Task: estimate the r²SCAN result for Ga2Ge2O7 (space group P21/c, #14).
Answer: electrons per atom (filled shells, Ge 4p) 1.0, band centre from the valence band top (filled shells, Ge 4p) -4.04 eV, electrons per atom (filled shells, O 2p) 5.0 and band centre from the valence band top (filled shells, O 2p) -2.35 eV